{"compound": "Nb₆Mo₅Ge", "space_group": "Immm, No. 71", "system": "(001) face, 20.3 Å slab", "method": "HSE03", "work function [eV]": 4.79}
{"compound": "ordered Mg₀.₈Zn₀.₂Ag", "system": "(110) slab, approximately 9 Å thick, with In on the outermost Mg sites", "method": "optB88-vdW", "work function [eV]": 4.43}
{"compound": "IrGeSe", "space_group": "P21", "system": "(100) surface, 11.2 Å film", "method": "SCAN", "remark": "doubtful", "work function [eV]": 5.11}
{"compound": "Ir2Si", "space_group": "Fm-3m", "system": "(311) surface, 11.8 Å film", "method": "mBEEF", "work function [eV]": 5.06}
{"compound": "Ni₂CuSb", "system": "(110) slab, approximately 10 Å thick, with Au on the outermost Cu sites", "method": "hybrid DFT (HSE06)", "work function [eV]": 4.84}
{"compound": "Y2PdCuAl4", "space_group": "Amm2", "system": "(010) surface, 6.4 Å film", "method": "DFT (r2SCAN)", "work function [eV]": 4.03}
{"compound": "AgCu8", "space_group": "R-3", "system": "(10-11) surface, 7.6 Å film", "method": "DFT (r2SCAN)", "work function [eV]": 4.36}
{"compound": "MgHfZrAg", "system": "(110) slab, thickness: approx. 9 Å", "method": "DFT (LDA)", "work function [eV]": 4.00}
{"compound": "AgBrCl", "system": "sheet", "method": "HSEsol", "remark": "doubtful", "work function [eV]": 6.70}
{"compound": "MgPtIn", "space_group": "I4mm, No. 107", "system": "(100) face, 8.7 Å slab", "method": "DFT (PBEsol)", "work function [eV]": 3.94}
{"compound": "Fe₃PtNi₂", "system": "(110) slab, approximately 7 Å thick, indexed in the ordered unit cell, with W on the outermost Fe sites", "method": "HISS", "remark": "doubtful", "work function [eV]": 4.78}
{"compound": "PdNi₂Sn₄", "space_group": "C2/m, No. 12", "system": "(001) face, 15.2 Å slab", "method": "DFT (r2SCAN)", "work function [eV]": 4.37}